Crystal; Space group; System; Method; Remark; Result; lab value
TaMoS2Te2; Pm, No. 6; 2D sheet, 3 layers thick; HSE06; doubtful; electron work function 5.00 eV; -
Zr2Nb2WC5; Cm, No. 8; neutral W antisite on the Nb site (W_Nb) (site 2 of 2), periodic cell with 30 atoms; LDA; -; density of states within about 0.4 eV of the Fermi energy 0.317 states/eV per atom; -
Cu2ZrSTe2; P-1, No. 2; neutral Zr antisite on the Cu site (Zr_Cu) (next to 1 Cu, 2 S, 2 Te and 2 Zr), periodic cell with 24 atoms; HSE06; -; "computed maximum gap around the Fermi energy 0.337 eV; computed occupied-unoccupied gap 0.337 eV; net spin magnetisation per cell 1 μB; largest local magnetic moment (spin contribution) 0.208 μB"; -
Mn2AuN; R-3m, No. 166; neutral N vacancy defect (Vac_N), periodic cell with 28 atoms; PBEsol+DMFT; -; "long-time d-shell moment in the paramagnet (maximum over sites) 3.950 μB; maximum instantaneous local moment of a d shell 4.066 μB"; -
SrTiF6; R-3m, No. 166; -; PET-MAD-S 1.6+D3(BJ) (machine-learned potential); -; "VRH shear modulus G 25.45 GPa; VRH-averaged elastic modulus E 67.94 GPa; elastic stiffness constant C11 106.5 GPa; elastic stiffness constant C12 64.71 GPa; elastic stiffness constant C13 33.76 GPa; elastic stiffness constant C33 139.2 GPa"; -
Ca4LaSe5; -; (001)-oriented slab, approximately 15 Å thick, {100} in cubic notation; HSEsol+SOC; -; electron work function 2.58 eV; -
AgAlTe2; I-42d, No. 122; Re at the Ag position (Re_Ag), on 1 of 8 sublattice sites; PBEsol; doubtful: the moment doesn't fit the electron count, so bands are partly filled on this k-mesh; "computed maximum gap around the Fermi energy 0.285 eV; computed occupied-unoccupied gap 0.000 eV"; undoped AgAlTe2 (chalcopyrite, I-42d): band gap 2.35 eV
ZrSnS4; Pmc2_1, No. 26; 2D sheet, number of layers: 1; rVV10; -; cleaving energy 0.34 J/m^2; -
Hf2TaZr3GaBi2; Amm2; -; vdW-DF3-opt2; doubtful: it includes the strain energy of another functional's geometry; ΔH_f -0.33 eV per atom; -
chalcopyrite CuAlS2; I-42d, No. 122; Mo at the Cu position (Mo_Cu), on 1 of 8 sublattice sites; r2SCAN; -; ΔE_sub 3.06 eV; -
ordered Cd0.8Zn0.2Se0.6S0.4; C2, No. 5; -; Stillinger-Weber (force field); -; K_0 61 GPa; -
RuCoCu2Al4; P4mm, No. 99; -; r2SCAN; -; "density of states within about 0.4 eV of the Fermi energy 0.271 states/eV per atom; spin polarization ratio near the Fermi energy 3.55 %; largest local magnetic moment (spin contribution) 0.688 μB"; -
La6NbO12; R-3; Sr substituting for La, 1 in 12; PET-MAD-S 1.6 (machine-learned potential); -; ΔE_sub 4.35 eV; -
InGaZnO4; R3m; Au substituting for Zn, 1 in 4; r2SCAN; -; ΔE_sub 5.15 eV; -
Fe11Ge5; Pm-3m; neutral Fe vacancy (next to 8 Fe), 32-atom cell, Ge-rich; r2SCAN; -; defect formation enthalpy ΔH_f 0.54 eV; -
Sr2CaAl7; P-4m2, No. 115; -; PBEsol; -; density of states within about 0.4 eV of the Fermi energy 0.441 states/eV per atom; -
CaAu2GaAl(100); I-4m2, No. 119; thickness t = 8.3 Å; r²SCAN+SOC; -; electron work function 3.97 eV; -
Hf4Ti2Al3C3; C2/c, No. 15; B at the C position (B_C) (site 2 of 2), on 1 of 6 sublattice sites; r²SCAN+SOC; doubtful: it includes the strain energy of another functional's geometry; ΔE_sub 1.45 eV; -
Nb3Te; Pm-3n; Re substituting for Nb, 1 in 24; OFR2; -; density of states within about 0.4 eV of the Fermi energy 0.555 states/eV per atom; -
PtNi5(110); P4/mmm, No. 123; thickness t = 3.6 Å; HSE06; doubtful: the run may have ended in a false, metastable or unconverged electronic or spin state; magnetic moment per atom 0.80 μ_B/atom; -
Fe8Pt; I4/mmm; -; PET-OMat-S (machine-learned potential); -; "elastic stiffness constant C44 104.5 GPa; Voigt-Reuss-Hill Poisson ratio ν_VRH 0.293; longitudinal wave velocity of the polycrystalline aggregate 5.125 km/s; polycrystalline shear wave velocity 2.771 km/s; Debye temperature from elastic wave velocities 399.4 K"; -
InNiSb(110); F-43m, No. 216; thickness t = 6.6 Å; SG4; -; density of states within about 0.2 eV of the Fermi energy 0.653 states/eV per atom; -
SrRuAlO6(11-20); P312, No. 149; thickness t = 5.0 Å; HSEsol; -; magnetic moment per atom 0.11 μ_B/atom; -
K3F2Br(010); Immm, No. 71; thickness t = 13.1 Å; HSE06; -; EA 0.95 eV; -
ordered SnS0.5Se1.5; R-3m, No. 166; 2D sheet, number of layers: 1; r²SCAN+D3(BJ); -; EA 5.32 eV; -
CaRu2BGe2; P4/mmm; Cu substituting for Ru, 1 in 8; r²SCAN-L; -; density of states within about 0.4 eV of the Fermi energy 0.370 states/eV per atom; -
Fr2HgF2Cl2; I4/mmm; -; PBEsol; -; "elastic stiffness constant C13 7.11 GPa; elastic stiffness constant C33 28.63 GPa; elastic stiffness constant C44 2.35 GPa; Voigt-Reuss-Hill Poisson ratio ν_VRH 0.337"; -
Mo3Ni2N; P4132; C substituting for N, 1 in 4; LDA; doubtful: it includes the strain energy of another functional's geometry; ΔE_sub 1.92 eV; -
Zr10AlSn5; Amm2, No. 38; two solute atoms far from each other; SCAN+rVV10; -; density of states within about 0.4 eV of the Fermi energy 0.576 states/eV per atom; -
K2Li2HfSe4; C2/m, No. 12; neutral K vacancy defect (Vac_K), supercell size: 27 atoms, reference: pure elements; LDA; doubtful: it includes the strain energy of another functional's geometry; defect formation enthalpy ΔH_f 3.36 eV; -
Mg2Pd9In; P4/mmm, No. 123; neutral Mg vacancy defect (Vac_Mg), periodic cell with 24 atoms; r²SCAN-L; -; density of states within about 0.4 eV of the Fermi energy 0.876 states/eV per atom; -
Mo2GaC MAX phase; -; Si at the Ga position (Si_Ga), on 1 of 8 sublattice sites; r²SCAN+SOC; -; density of states within about 0.4 eV of the Fermi energy 0.539 states/eV per atom; -